Q: What does MACE-MPA-0 (machine-learned potential) give for the neutral Nb vacancy (V<sub>Nb</sub>) (next to 12 Mn and 4 Nb) in trigonal Nb<sub>3</sub>Mn<sub>8</sub>Si (space group P3m1, No. 156) (36-atom simulation cell, with respect to the elemental phases)?
A: The defect formation energy is 3.52 eV.